Calculated properties

formula, case, theory, bond length from Fe to the ligand's alcohol O [Å], shortest bond length from Fe to water [Å], longest bond length from Fe to water [Å]
[Fe(C6H15NO3)(H2O)5]³⁺(aq), "octahedral, sextet, ligand bound by 1 alcohol O, protonated at alcohol O ×2 and amine N; ligand, in any protonation state: triethanolamine", B3LYP-D4/C-PCM with no outer waters, 1.815, 2.040, 2.163